Task: estimate the HSE06 on r2SCAN+rVV10 geometries result for perovskite SrTiO3 with 3 Sr replaced by Ba in a supercell of 4 formula units (lowest arrangement found, (111) film at 0% biaxial strain, space group Pm) (remark: not checked against measurements; for one orientation of the dopants).
Answer: calculated band gap 3.71 eV

Q: What does HSE06 on r2SCAN+rVV10 geometries give for wurtzite ZnO with Cd on 50% of the cation sites (stress-free, one quasi-random Zn24Cd24O48 cell) (remark: this method missed its lab check)?
A: The calculated band gap (counting any defect levels) is 1.60 eV.

Task: estimate the PBEsol result for wurtzite GaN containing 16.7 at.% gadolinium relative to total cations (stress-free, one quasi-random Ga40Gd8N48 cell) (remark: the same calculation in HSE06 missed its lab check; 4f levels left out).
Answer: calculated band gap (counting any defect levels) 1.76 eV

Q: What does HSE06 on r2SCAN+rVV10 geometries give for Pca2₁ HfO2 (clamped to the polar phase's (001) plane at +3% biaxial strain, in its own lowest orientation) (remark: not checked against measurements)?
A: The calculated band gap is 6.06 eV.